With r2SCAN with HSE06 band edges, we obtain for O on the P site (O$_\text{P}$) in Hg$_2$Ge$_2$AsP$_3$ in C2 (4c site (0.25, 0.24, 0.28), most favorable growth conditions for this defect) a ΔH$_f$ (E$_F$ = E$_{VBM}$ + E$_g$/2) of 1.64 eV.
With r2SCAN+rVV10 with HSE06 band edges, we obtain for N on Te's site in Cd2ZnTe3 in Cc (site 4a at 0.12 0.43 0.36, in the growth that favours it most) a ΔH$_f$ (E$_F$ = E$_{VBM}$ + E$_g$/2) of 2.39 eV.